Calculated properties

WReO6 (#51), N_O (site 5 of 5), 1 in 24
functional: DFT-r2SCAN
remark: doubtful: it includes the strain energy of another functional's geometry
substitution energy: 4.16 eV

In2GaSb2As (#8), Mg_Ga, 1 in 6
functional: DFT-r2SCAN
substitution energy: 0.07 eV

RhCuAl2 (#123), Zn_Al, 1 in 16
functional: DFT-PBEsol
substitution energy: 0.63 eV

Co2ZrSi2 (I4/mmm), Ga substituting for Si, 1 in 10
functional: DFT-PBEsol
substitution energy: 1.29 eV

Hg3SeTe2 (#119), As_Se, 1 in 5
functional: PBE+D3(BJ)
remark: doubtful: it includes the strain energy of another functional's geometry
substitution energy: 1.02 eV

α-quartz SiO2 (#152), N_O, 1 in 18
functional: PBE+D3(BJ)
remark: doubtful: it includes the strain energy of another functional's geometry
substitution energy: 4.89 eV

Bi4SeS (P-3m1), Cl substituting for S, 1 in 6
functional: PBE+D3(BJ)
substitution energy: -0.94 eV

ordered Hf0.75Ti0.25N (#221), substitutional vanadium impurity at the Ti site, 1 in 4
functional: DFT-PBEsol
substitution energy: 1.65 eV

ZnGaAlO4 (#74), Li_Zn, 1 in 4
functional: DFT-PBEsol
substitution energy: 1.14 eV

ordered Ge0.4Si0.6 (#160), Al_Si (site 5 of 6), 1 in 24
functional: DFT-PBE
substitution energy: 0.40 eV

LiFeP (#129), Cu_Fe, 1 in 8
functional: DFT (LDA)
remark: doubtful: it includes the strain energy of another functional's geometry
substitution energy: 1.00 eV

pyrite IrO2, Cr_Ir, 1 in 8
functional: DFT-r2SCAN
remark: doubtful: the cells may be in different spin or electronic states, so their differences needn't come from the stated change
substitution energy: -3.81 eV